{"compound": "Hf0.5Zr0.5O2/SiO2 on Si(001)", "system": "Si atom (bonded to 1 H at 1.60 Å and 3 Si at 2.33 to 2.35 Å; bonded to the added H; 7.0 Å into the Si from the Si/SiO2 interface at the channel's lower face) at interstitial H (charge +1; 7.8 Å into the Si from the Si/SiO2 interface at the channel's lower face) in a stack", "method": "HSE06", "remark": "one small model of the interface", "net charge on Si from ground-state IAO population analysis [e]": 0.22}